Computed values

1. As₂Ga₂Se₃Te₃ (P2/m, no. 10), -0.5% strain applied along the [010] axis: HSE N(E) within ~0.2 eV of EF 0.291 states/eV per atom
2. AsAuCs₅P (R-3m, no. 166), ordering with R-3m symmetry, 0% of pairs unlike: SevenNet-0 (machine-learned potential) atomic volume 40.7 Å^3/atom
3. Ag₂AlS₄Tl (I-4, no. 82): OFR2 electron effective mass m* 0.13 m0
4. Br₅CsSn₂ (I4/mcm, no. 140), -3% strain applied along the [110] axis: r²SCAN (remark: doubtful) electron effective mass m* 0.41 m0